First-principles data

Within r2SCAN, an extra Y atom in hydrogenated amorphous silicon nitride (SiN:H) with 20% H (charge 0, mean over cells' lowest sites) (remark: this method missed its lab check; the glass is a bond-switching model; the guest binds to a flaw of the glass in some cells) is found to have a separation of the yttrium atom from its closest neighbor of 2.27 angstrom. Within r2SCAN, Al-site Y at the energy barrier top for 1/6[11-2] shear on (111) in Al in No. 225 is found to have a nearest-neighbour distance of Y at the site closest to the fault plane of 2.89 angstrom, a distance between Y and its closest neighboring atom, far from the fault of 2.922 angstrom and a ΔV_rel at a site remote from the fault plane of 17.8 Å³. Within r2SCAN, Y interstitial in hydrogenated amorphous silicon carbonitride (a-SiCN:H, 39 at.% H) (charge state q = 0, lowest-energy site per supercell, averaged over supercells) (remark: this method missed its lab check; the glass is a bond-switching model) is found to have a separation of the yttrium atom from its closest neighbor of 2.14 angstrom. Y on Mo's site at the 1/2⟨111⟩ screw dislocation in Mo in Im-3m (Burgers vector 1/2⟨111⟩, line along ⟨111⟩, one defect per 8.1 Å of line) was studied in PBEsol, where its dNN(Y) at the dislocation core equals 2.75 angstrom, its Löwdin charge on Y at the dislocation core equals -0.44 e, its core-centre distance of the minimum-energy site equals 1.5 angstrom and its ΔV/V (Voronoi) of its most favorable site in the clean core equals 3.3 %.